Calculated properties

At the r²SCAN level, the (110) facet of MnFe2Co (space group Pmm2) (5.7 Å thin film) shows a surface energy γ of 2.4 J m-2.
According to GGA-PBEsol, the (100) facet of Ca2Ir2In (space group P4/mbm) (10.3 Å thin film) has a surface energy γ of 1.2 J m-2.
According to HSE, the (100) facet of SrZnO2 (space group Pnma) (14.5 Å thin film) (remark: doubtful: the cells may differ in a second way, such as a distortion that only some of them made, so their differences needn't come from the stated change) has a surface energy γ of 1.1 J m-2.
According to SOGGA, the (110) surface of Rh5Cu (space group P4/mmm) (7.6 Å film) (remark: doubtful: it includes the strain energy of another functional's geometry) has a surface energy γ of 2.9 J m-2.
At the HSE level, the (110) facet of RuPt3 (space group P4/mmm) (3.9 Å thin film) (remark: doubtful: it includes the strain energy of another functional's geometry) shows a surface energy γ of 2.3 J m-2.
According to GGA-PBEsol, the (11-20) surface of rhombohedral BaCeO3 (space group R-3c) (9.4 Å film) has a surface energy γ of 0.8 J m-2.
According to GGA-PBEsol, the (110) facet of VMo (space group Fd-3m) (10.8 Å thin film) has a surface energy γ of 3.0 J m-2.
According to r²SCAN, the (100) facet of LaIr2B2C (space group I4/mmm) (5.8 Å thin film) has a surface energy γ of 2.2 J m-2.
At the GGA-PBEsol level, the (100) surface of MgAu8Ga2 (space group C2/m) (14.2 Å film) shows a surface energy γ of 0.9 J m-2.
At the r²SCAN level, the (110) facet of MgNi2Ga (space group P4/mmm) (6.2 Å thin film) shows a surface energy γ of 1.3 J m-2.
At the HSE level, the (001) facet of clinopyroxene CoGeO3 (9.9 Å thin film) shows a surface energy γ of 1.1 J m-2.
At the PET-MAD-S 1.6 (machine-learned potential) level, the (010) facet of Cd4HgSeTe4 (space group Cm) (9.1 Å thin film) shows a surface energy γ of 0.3 J m-2.